With r²SCAN+rVV10, averaged at 300 K, we obtain for MnBr3 (P31) an average hole effective mass of 1.37 m_0.